Computed values

[r2SCAN+rVV10] Zn4CdTe5 (P3m1): bulk modulus B0 = 49 GPa
[r²SCAN] CdMgTe2 (P-4m2): mass per unit volume = 4.72 g/cm^3, E_hull (compound itself excluded from the hull) = 3 meV atom⁻¹, cohesive energy per atom = 2.64 eV per atom
[r2SCAN+rVV10] Tl2Cu2SnTe4 (Fmm2): volume = 28 A^3/atom
[r2SCAN+rVV10] Sn3Ag4Se8 (R-3m), (10-14) slab: work function Φ = 5.5 eV
[r²SCAN] Sr3GaGe3 (Imm2): ⟨ε2^inter⟩ (λ = 800–2500 nm) = 14.1, volume-normalized absorption cross-section of a small spherical particle in water, averaged over λ = 700–1350 nm = 9.1 μm² per μm³, volume-normalized absorption cross-section of a small spherical particle in water, averaged over λ = 400–700 nm = 10.6 μm² per μm³
[r²SCAN] In2BiO5 (C2/c), (10-1) slab: work function Φ = 5.7 eV
[r2SCAN+rVV10] sodium octahydridotriborate (NaB3H8) (Pmn21), (100) slab: valence band maximum below the vacuum level = 7.5 eV
[r²SCAN] ZnPr2Sb4 (P-4m2) (remark: 4f moments left out): net magnetic moment μ = 0.0 μB/atom
[Boltzmann equation in r2SCAN, with Sn's mass set to 28.1] SnAl2O5 (P-1), temperature: 300, grain: 20, mass of: Sn, mass: 28.1: orientation-averaged phonon thermal conductivity at 300 K from the Boltzmann transport equation using r²SCAN and a modified mass for one element = 13.84 W/m·K, phonon thermal conductivity κph in the highest-κ direction at 300 K, from the Boltzmann equation with r2SCAN and a modified mass for one element = 17.57 W/m·K, lowest directional κL at 300 K (r2SCAN, phonon BTE, mass of one element altered) = 10.54 W/m·K, κ_lat anisotropy ratio (max/min) at 300 K from the r2SCAN phonon BTE with mass substitution on a single element = 1.67, r2SCAN BTE isotope-pure κph at T = 300 K, averaged over directions, with one element assigned a different mass = 13.87 W/m·K, mean fractional linewidth ⟨Γ/ω⟩ at T = 300 K from the phonon BTE (r2SCAN, one element assigned a different mass) = 1.11 %
[r2SCAN+rVV10] Rb4Hf3S14 (C2/c): formation energy = -1.3 eV per atom
[HSE06] Zn2SnGeN4 (Pc): formation energy = -0.1 eV per atom
[isotropic Eliashberg theory in r2SCAN] Pt8LaAs2 (C2/m): r2SCAN superconducting transition temperature from isotropic Eliashberg theory = 0.1 K
[r²SCAN] TlZn2Sb2 (I4cm), (110) slab: work function Φ = 3.9 eV
[r²SCAN] La4GeSe3 (I4/mmm): mass per unit volume = 6.15 g/cm^3, E_hull (compound itself excluded from the hull) = -4 meV atom⁻¹, cohesive energy per atom = 5.42 eV per atom, DOS(EF) = 0.40 per eV per atom
[r²SCAN] Rh2O3 (Pbcn): net magnetic moment μ = 0.0 μB/atom
[a photodiode's simulation (drift-diffusion, with HSE06's gap and AMSET on r2SCAN's bands)] orthorhombic LaYO3 (Pnma): QE at 193 nm = 87 %
[r²SCAN] TaTi7N8 (Fm-3m): volume = 10 A^3/atom
[r2SCANh] dolomite-type barium titanium borate: net magnetic moment μ = 0.0 μB/atom
[r2SCAN+rVV10] Bi3SnPt2 (P21): bandwidth of hyperbolic dispersion = 0.00 eV, chroma C* = 1, color coordinate L* = 83.8, a* value = 0.00, CIELAB b* = -1, lowest principal plasma energy = 3.16 eV
[r2SCAN+rVV10] Ba5SbTe2I2 (C2/m): shear modulus G = 16 GPa, modulus of elasticity = 40 GPa
[r2SCAN+rVV10] Nb4TaSr2O9 (P4/mmm): formation energy = -2.9 eV per atom
[r²SCAN] ZrSBr (Pmmn): E(first peak) − E(first inflection) = 2.8 eV
[r²SCAN] V6Mo5Ir (Immm): computed energy band gap = 0.0 eV
[r²SCAN] Ti5SiSb2 (I4/mcm): computed energy band gap = 0.0 eV
[r²SCAN] VTi6O12 (R-3), (0001) slab: work function Φ = 4.0 eV
[r2SCAN+rVV10] GaInAsP (I212121), (012) slab: specific surface energy = 0.8 J m-2
[r²SCAN] NbLaSi3 (I4mm): bulk modulus B0 = 90 GPa
[r²SCAN] Al2Sr3Ge2 (Immm): volume = 28 A^3/atom
[r2SCAN+rVV10] orthorhombic dicalcium germanide: highest AO figure of merit for longitudinal acoustic waves = 58.29 10⁻¹⁵ s³/kg, max. Brillouin FOM (n⁷p²/ρv) = 2765 10⁻⁹ m² s/kg, dn_avg/dP = -12.43 10⁻³ per GPa, maximum stress-optic coefficient = 16.5 per TPa
[r²SCAN] GaCd2LiS4 (I-42m): bulk modulus B0 = 52 GPa
[Boltzmann equation in r2SCAN+U] CuAl2O4 (I41/amd) (remark: without scattering by spins): ratio of maximum to minimum directional lattice thermal conductivity at 300 K from the Boltzmann transport equation with r2SCAN+U = 1.13, lattice thermal conductivity along the least conductive direction at 300 K (BTE, r2SCAN+U) = 5.99 W/m·K, isotropically averaged lattice contribution to the thermal conductivity at 300 K (DFT+U, r2SCAN functional) = 6.25 W/m·K
[r2SCAN+rVV10] Y5Ge2Bi2 (Cmce): formation energy = -1.1 eV per atom